## the reaction SiHI2* → SiI2* + H* on Ni/Si-terminated NiSi(111)
RPBE//rev-vdW-DF2 results
remark: not checked against measurements; the surface itself rearranges; a bond is so stretched that an adsorbate may be little more than its pieces
reaction energy at infinite separation of the adsorbed species: -0.70 eV

## Te:HfO₂ in the antipolar Pbca phase, 3.12 cation% Te, stress-free, one quasi-random Hf31TeO64 cell
DFT-LDA results
remark: not checked against measurements
min(a_pc, b_pc, c_pc): 4.958 Å
middle pseudocubic lattice parameter: 5.011 Å
pseudocubic long-axis length: 5.184 Å

## 2H-molybdenum ditelluride, substitutional P impurity at the Mo site
r²SCAN+rVV10 results
Bader charge of the P atom in charge state 0: -0.32 e
Bader charge of the P atom in charge state -1: -0.32 e

## reaction 1/2 [RuF5]2(g) + 5/2 N2H4(g) → Ru(s) + 5/2 NHNH(g) + 5 HF(g)
r²SCAN+rVV10//rev-vdW-DF2 results
remark: this method missed its lab check, putting depositions too far uphill
electronic energy change of the reaction, ΔE: 0.86 eV
thermodynamic driving force as ΔG of reaction at 200 °C, each gas at 1 bar: -2.61 eV
thermodynamic driving force as ΔG of reaction at 300 °C, each gas at 1 bar: -3.25 eV
thermodynamic driving force as ΔG of reaction at 400 °C, each gas at 1 bar: -3.88 eV

## cadmium telluride (space group F4̄3m), in shear on (111) along [11-2], other stresses relaxed
RPBE results
true shear stress at a shear strain of 1.4%: 0.13 GPa
true shear stress at a shear strain of 3.5%: 0.33 GPa
true shear stress at a shear strain of 7%: 0.62 GPa
true shear stress at a shear strain of 10.5%: 0.88 GPa
true shear stress at a shear strain of 14%: 1.10 GPa
true shear stress at a shear strain of 17.5%: 1.29 GPa

## an isolated pair of neutral Ar and As atoms, lowest electronic state found, relative to the separate atoms
scalar-relativistic r²SCAN results
remark: not checked against measurements
interatomic potential at 0.5 Å: 1154.5 eV
interatomic potential at 0.6 Å: 632.1 eV
interatomic potential at 0.7 Å: 377.5 eV
interatomic potential at 0.8 Å: 242.5 eV
interatomic potential at 0.9 Å: 161.6 eV
interatomic potential at 1 Å: 108.9 eV

## gas-phase reaction InH2(NEtMe) → InH2 + NEtMe
ωB97M(2)//PBE0-D3(BJ) results
remark: not checked against measurements
enthalpy of bond dissociation at 298 K: 274.4 kJ mol⁻¹

## clean TiN(100), reaction Ru(EtCp)(dmpd) → C14H19Ru* + H* (by C-H scission, on the surface's metal atoms; Ru(EtCp)(dmpd) = (2,4-dimethylpentadienyl)(ethylcyclopentadienyl)ruthenium), 1.16 nm² cell
rev-vdW-DF2//r²SCAN+rVV10 results
remark: not checked against measurements
reaction energy from the separated reactants to the adsorbed products: -0.23 eV

## IGZO (space group P2/m), vacant In site, Ga and Zn ordered in rows, charge -2, spin 1/2, on the In site with 6 O at a mean 2.19 Å, about Cs symmetry
r²SCAN on HSE06 geometries results
spin population summed over all Ga atoms: 0.00 electrons
spin population summed over all In atoms: -0.01 electrons
spin population summed over all O atoms: 0.99 electrons
spin population summed over all Zn atoms: 0.03 electrons

## transition state of the gas-phase ligand exchange Ir(acac)(CO)2 + AlI3 → IrI(CO)2 + Al(acac)I2, singlet path, step 1 of 2; acac: acetylacetonate
ωB97X-D3(BJ) results
separation of the aluminum and oxygen atoms between which the reaction forms a bond: 1.81 Å
bond order (Mayer) of the Al–O bond formed on going from reactants to products: 0.70

## tantalum nitride (space group P6̄m2), WC-type structure, in uniaxial strain normal to (0001), lateral lattice held
GGA-PBEsol results
remark: past the first instability in r2SCAN
true stress at 15% elongation: 83.9 GPa
true stress at 18% elongation: 92.9 GPa
true stress at 21% elongation: 100.2 GPa
true stress at 24% elongation: 105.8 GPa
true stress at 27% elongation: 109.9 GPa
true stress at 30% elongation: 112.7 GPa

## SiH₂F* dissociation to SiH₂* + F* over the Ru/Si-terminated CsCl-type RuSi(110) slab
optB88-vdW//rev-vdW-DF2 results
remark: not checked against measurements
reaction energy at infinite separation of the adsorbed species: 0.73 eV

## reaction 1/2 [Ta(CH3O)5]2(g) + 14 AlH(CH3)2(g) → Al3Ta(s) + 5 Al(CH3O)(CH3)2(g) + 6 Al(CH3)3(g) + 7 H2(g)
optB88-vdW//rev-vdW-DF2 results
remark: this method missed its lab check, putting depositions too far uphill
electronic energy change of the reaction, ΔE: -6.59 eV
thermodynamic driving force as ΔG of reaction at 200 °C, each gas at 1 bar: -7.51 eV
thermodynamic driving force as ΔG of reaction at 300 °C, each gas at 1 bar: -7.76 eV
thermodynamic driving force as ΔG of reaction at 400 °C, each gas at 1 bar: -8.01 eV

## TiO₂(101) (anatase, clean surface), ordered monolayer of the sulfonic acid C6H6O3S (R-SO3H → RSO3* + H*, R = phenyl, H* on a surface anion), 2.58 molecules per nm², 1 per cell
optB88-vdW on rev-vdW-DF2 geometries results
remark: this kind of calculation missed its lab check; such changes were mostly too negative
ΔΦ (vacuum level shift, no band bending): -1.50 eV

## POF₃ on Rh(211)
r²SCAN+rVV10//rev-vdW-DF2 results
remark: the same calculation in rev-vdW-DF2 missed its lab check on binding energies; some starts fell apart, so it may be short-lived; the slab's lower magnetic state isn't used
ΔG_ads (harmonic approximation, 200 °C, 10 Pa): 0.20 eV
ΔG_ads (harmonic approximation, 300 °C, 10 Pa): 0.45 eV
ΔG_ads (harmonic approximation, 400 °C, 10 Pa): 0.70 eV

## wurtzite Al0.75Sc0.25N with B on 8.33% of the cation sites, (0001) film at -2% biaxial strain, one quasi-random Al32Sc12B4N48 cell
r²SCAN+rVV10 results
mean Z*_⊥(Al), perpendicular to c: 2.61 e
mean Z*_33 of Al (3 ∥ c): 2.74 e
mean Z*_⊥(B), perpendicular to c: 2.20 e
mean Z*_33 of B (3 ∥ c): 2.70 e
mean Z*_⊥(Sc), perpendicular to c: 3.09 e
mean Z*_33 of Sc (3 ∥ c): 3.20 e

## amorphous In-Zn oxide (In:Zn = 1:5), In atom (neighbours O at 2.09, 2.09, 2.10, 2.19 and 2.51 Å; nearest metal Zn at 3.16 Å; 4.92 Å from the defect) at an O vacancy (charge +1; the missing O was bonded to 2 In and 2 Zn; nearest metals In at 2.0 Å, Zn at 2.1 Å, In at 2.5 Å, Zn at 2.6 Å and Zn at 3.4 Å)
HSE06 on r²SCAN geometries results
remark: not checked against measurements; a learned potential made the glass; it may ionize in a larger cell; this method's Ga and In couplings were 30 to 70% too small in two measured radicals; the isotropic part lacks core polarization; this form is never the stable one in HSE06
isotropic hyperfine constant A_iso of ¹¹⁵In: 76.3 MHz
¹¹⁵In hyperfine coupling tensor principal component (smallest in magnitude): 75.3 MHz
¹¹⁵In hyperfine interaction along the principal axis of second-strongest coupling: 75.4 MHz
¹¹⁵In hyperfine coupling tensor principal component (largest in magnitude): 78.2 MHz

## asymmetric 35.4° grain boundary (1 -4 1)/(-11 -4 5) (Σ27) in CsCl-type RuAl
GGA-PBEsol results
remark: not checked against measurements
grain boundary energy: 1.78 J/m²

## intact O₂ molecule in the interstitial space of amorphous In–Ga–Zn oxide (In/Ga/Zn = 10/1/1), at a site beside a void where it rests at charge 0 as a triplet O2 molecule, with O bonded to In at 2.54 Å, and O bonded to Zn at 2.39 Å, Fermi level at the conduction band minimum, against O2 gas
HSE results
remark: a learned potential made the glass; not checked against measurements, and a related check on crystals missed; without dispersion; one site in one model
ΔE_f (charge 0): 1.40 eV
ΔE_f (charge -1): 0.68 eV
ΔE_f (charge -2): 0.55 eV

## dissociative attachment process e + RuCl₂Br → Cl + RuClBr⁻ in the gas phase
r²SCAN-D4//ωB97X-D3(BJ) results
remark: not checked against measurements
thermochemical threshold E_th(0 K): 0.35 eV

## MoP (space group P-6m2), free-standing 3.02 nm thick (0001) film, 19 atomic layers, both faces Mo-terminated, 300 K, current along [1-100]
RPBE on rescaled r²SCAN geometries results
remark: not checked against measurements
width-normalised ballistic conductance for a chemical potential shift of -0.2 eV: 23.1 G₀/nm
width-normalised ballistic conductance for a chemical potential shift of -0.1 eV: 24.0 G₀/nm
width-normalised ballistic conductance for a chemical potential shift of +0.1 eV: 21.1 G₀/nm
width-normalised ballistic conductance for a chemical potential shift of +0.2 eV: 20.7 G₀/nm

## the gas-phase dissociative ionization e⁻ + TaS → Ta + S⁺ + 2 e⁻
CCSD(T)//ωB97X-D3(BJ) results
remark: not checked against measurements; some of this molecule's thresholds have a large triples correction; includes a large, rough spin-orbit shift; a ground state's spin is unsure; an atom's spin-orbit lowering may be too small
thermochemical threshold E_th(0 K): 15.73 eV

## hydrogen interstitial (H_i) in a-In-Ga-Zn-O with In:Ga:Zn = 4:1:1, mean over O sites bonded to 3 In + 1 Ga
r²SCAN results
remark: a learned potential made the glass; not checked against measurements
energy relative to the average O site, charge +1: 0.17 eV

## a-SiO₂ with OH coverage of 4.1 nm⁻², N atom (in a molecule with no bond to the surface; bonded to H and 2 C) of intact adsorbed imidazole, coverage 0.69 per nm²
r²SCAN ΔSCF on r²SCAN+rVV10 geometries results
remark: its lab check passed, but had no case like this; one small patch, and a learned potential made the glass; the surface is metastable, as it has a lower form
E_B(N 1s) (adsorbate-free surface E_vac = 0, calibrated to one experimental line): 406.49 eV

## *SiH₃Br → *SiH₂Br + *H on t-WSi₂(112) (tetragonal phase, Si-terminated)
rev-vdW-DF2 results
remark: not checked against measurements
reaction energy at infinite separation of the adsorbed species: -1.18 eV

## F at the asymmetric 31° grain boundary (-5 -3 4)/(-3 2 1) in θ-CuAl2, lowest arrangement found, 3.63 solute atoms per nm²
r²SCAN results
remark: not checked against measurements; the solute changed the boundary's structure; may depend on the cell's size
segregation energy averaged over the solute atoms (from the most favourable site in bulk CuAl₂, negative for binding): -0.71 eV

## MoI2 (space group Cmce)
optB88-vdW//rev-vdW-DF2 results
remark: not checked against measurements
E_f (from solid Mo and I₂ gas): -0.67 eV atom⁻¹

## (Al, F) co-doped rutile TiO₂ with 1 Al replacing Ti and 1 F replacing O in 8 formula units, lowest arrangement found, (110) film clamped to the lattice of IrO2, space group Cm, the ideal rutile cell's axes a ≤ b
PBEsol on r²SCAN+rVV10 geometries results
remark: not checked against measurements
average aluminum Born charge along a: 3.67 e
bb component of the Born effective charge tensor averaged over Al sites: 3.67 e
⟨Z*_cc⟩ of Al: 3.77 e
average titanium Born charge along a: 5.91 e
bb component of the Born effective charge tensor averaged over Ti sites: 5.91 e
⟨Z*_cc⟩ of Ti: 6.09 e

## β-silicon nitride, substitutional Mn impurity at the Si site, charge -2, spin 5/2, about Cs symmetry, nucleus: Mn with 4 N at 1.97 to 1.99 Å, part of the defect and with the most spin
PBEsol on HSE06 geometries results
remark: not checked against measurements
C_Q(⁵⁵Mn): 13.5 MHz

## clean TiC(100), MoO2Cl2 adsorbed, 1.21 nm² cell
transition-state theory on rev-vdW-DF2//r²SCAN+rVV10 results
remark: not checked against measurements
activation energy of non-dissociative desorption at 250 °C (Arrhenius): 3.16 eV
150 °C rate constant for desorption as the intact molecule, as log10(k/s⁻¹): -18.2
250 °C rate constant for desorption as the intact molecule, as log10(k/s⁻¹): -11.0
350 °C rate constant for desorption as the intact molecule, as log10(k/s⁻¹): -6.1
450 °C rate constant for desorption as the intact molecule, as log10(k/s⁻¹): -2.6

## Si(100)-(2×1), with one H on each dimer atom, etch step (*O)(*Si)(*SiH)SiF + HF(g) + H2O(g) → (*Si)(*SiH)SiF2···*OH + H2O(g) (HF adding across the Si-O back bond, with H2O as the proton's relay; O inserted in one of its back bonds), 1.18 nm² cell
RPBE//r²SCAN+rVV10 results
remark: r2SCAN+rVV10 missed its lab check on barriers; a better way to the gas may need less
overall reaction barrier, taken as the greatest climb from any state to a later one on the energy profile including desorption: 1.01 eV

## *Si₂H₆ → *SiH₃SiH₂ + *H on N(CH₃)₂*-precovered Mo(110), 4.5 N(CH₃)₂* nm⁻², 1.12 nm² cell
harmonic transition-state theory on r²SCAN+rVV10//rev-vdW-DF2 results
remark: the same calculation in rev-vdW-DF2 missed its lab check on clean surfaces' barriers; the saddle is mainly another motion than the bond's breaking
log10 γ (reaction probability per gas-phase collision with the surface, no blocking by the layer, 300 °C): -8.9